Calculations on SbBrCl2 (space group Pnma) with HSE06+D3 yield a calculated VBM–CBM gap of 4.32 eV.
With r²SCAN, we obtain for the (011) surface of AgInTeSe (space group I212121) a surface formation energy of 0.32 J m⁻².
Calculations on LiScAu6 (space group Fm-3m) with r2SCAN, with independent particles yield an imaginary part of the film's refractive index at 193 nm of 1.47 and a refractive index n of the film at 193 nm of 1.25.
With r2SCAN+rVV10, we obtain for Li3Ti3V2Co5Ge5 (space group Imm2) a K0 of 168 GPa.
With r2SCAN+rVV10, we obtain for the (010) surface of Ag3SbSe2S2 (space group Pmn21) a surface formation energy of 0.30 J m⁻².
With r²SCAN, we obtain for Fe2IrH6 (space group R-3m) a ρ of 6.39 g/cm^3, a cohesive energy (E_coh) of 3.25 eV atom⁻¹ and a density of states at the Fermi level of 0.216 per eV per atom.
With r²SCAN, we obtain for K3Ag2 (space group C2/c) a ρ of 2.91 g/cm^3, an energy above the convex hull of competing phases of 67 meV per atom, a cohesive energy (E_coh) of 1.59 eV atom⁻¹ and a density of states at the Fermi level of 0.35 per eV per atom.
With PBEsol, we obtain for Ca3AlO (space group Pm-3m) a magnetic moment per atom of 0.09 μ_B/atom.
With r2SCAN+rVV10, we obtain for LaInSb2 (space group P2_1/m) a magnetic moment per atom of 0.00 μ_B/atom.
With HSE06+D3, we obtain for PtSnSe4 (space group P2/c) an average volume per atom of 22.5 Å3/atom.
With perturbation theory (r2SCAN), we obtain for YInTeSe (space group R3m) (temperature: 300, bands: hse06, carriers: electrons, doping: 19) a high-frequency dielectric constant used as input to AMSET of 9.5.
With strained cells' stresses (r2SCAN), we obtain for AgZn2AlTe4 (space group I-42m) (temperature: 900, bands: hse06, carriers: electrons, doping: 19) a longitudinal elastic modulus (AMSET input) of 79 GPa.
Calculations on MgMn4S5 (space group R-3m) with r²SCAN yield a highest magnetic moment on any atom of 4.34 μ_B, a saturation magnetisation μ_0M_s of 0.00 T and an energetic preference for ferromagnetism over the lowest-lying alternative ordering of -92 meV per magnetic atom.
Calculations on Li2Ti3Pt2AuIn3 (space group I-4m2) with HSEsol yield a calculated direct band gap of 1.20 eV, a calculated band gap in the presence of spin-orbit coupling of 1.13 eV, a ρ of 9.89 g/cm^3 and an energy above the convex hull of competing phases of 21 meV per atom.
Calculations on the (321) surface of In4Se5 (space group I4/m) with r²SCAN yield a surface formation energy of 0.29 J m⁻².
Calculations on La4Nb4W5O27 (space group P-3c1) with r²SCAN yield a ρ of 6.99 g/cm^3, an energy above the convex hull of competing phases of 78 meV per atom, a cohesive energy (E_coh) of 6.79 eV atom⁻¹ and a density of states at the Fermi level of 0.26 per eV per atom.
Calculations on Ba2Sr2AlAsO8 (space group Pc) (temperature: 300) with Boltzmann equation in PET-MAD, on a structure that the potential relaxed and DFT didn't yield an average lattice thermal conductivity at room temperature from the Boltzmann transport equation with a machine-learned potential of 0.88 W m⁻¹ K⁻¹, a largest eigenvalue of the κl tensor at room temperature (MLIP + BTE) of 0.97 W m⁻¹ K⁻¹, a lowest directional lattice thermal conductivity at room temperature from the Boltzmann transport equation with a machine-learning interatomic potential of 0.78 W m⁻¹ K⁻¹, an anisotropy factor κ_lat(max)/κ_lat(min) at room temperature from the BTE with MLIP force constants of 1.25, an average isotopically pure lattice thermal conductivity at room temperature (BTE, machine-learning potential) of 0.88 W m⁻¹ K⁻¹ and a MLIP-BTE average phonon linewidth normalized by frequency at room temperature of 5.18 %.
With r2SCAN+rVV10, we obtain for Zr3BeAlC4 (space group R3m) a 633 nm reflectivity contrast between light polarizations of 28 points.
With r²SCAN, we obtain for Ba2VMoO6 (space group Fm-3m) a plasmonic FOM (−Re ε/Im ε) at 555 nm of 0.00 and a reflectance R at λ = 555 nm of 3 %.
With r²SCAN, we obtain for GaBP2 (space group P-4m2) (temperature: 300, grain: 20) a lattice thermal conductivity along the most conductive direction at room temperature (BTE, r2SCAN) of 91.17 W m⁻¹ K⁻¹, a r2SCAN-BTE orientationally averaged lattice thermal conductivity at room temperature in the isotopically pure limit of 88.27 W m⁻¹ K⁻¹, a relative weight of four-phonon processes in the scattering of heat-conducting phonons at room temperature (r2SCAN Boltzmann transport) of 4.4 %, a Λ50 at room temperature (phonon BTE, r2SCAN) of 278.5 nm, a phononic thermal conductivity κph parallel to the crystallographic a axis at room temperature from the BTE at the r2SCAN level of 91.17 W m⁻¹ K⁻¹ and a component of the lattice thermal conductivity tensor along b at room temperature (DFT-r2SCAN, BTE) of 91.17 W m⁻¹ K⁻¹.
With r2SCAN+U, harmonic, we obtain for Ra2SrMoO6 (space group I4/m) an average vibrational frequency from r2SCAN with a Hubbard U correction of 269 cm-1, a phonon zero-point energy EZP from r2SCAN with a Hubbard U correction of 50.0 meV per atom, an upper limit of the r²SCAN+U phonon spectrum of 785 cm-1, an RMS displacement of Sr along one axis at 0 K (r2SCAN+U) of 0.0365 Å, a Sr mean force constant ⟨F⟩ from r2SCAN+U of 163 N/m and an RMS displacement of Sr along one axis at 298 K (r2SCAN+U) of 0.078 Å.
With r²SCAN, we obtain for Hg2TeF5 (space group Cm) (wavelength: 633, thickness: 10) a 633 nm reflectivity contrast between light polarizations of 56 points.
With r²SCAN, we obtain for orthorhombic Lu2W3O12 a ρ of 5.29 g/cm^3, an energy above the convex hull of competing phases of -5 meV per atom and a cohesive energy (E_coh) of 6.75 eV atom⁻¹.
Calculations on the (100) surface of MgTa2O6 (space group P42/mnm) with r2SCAN+rVV10 yield a surface formation energy of 1.53 J m⁻².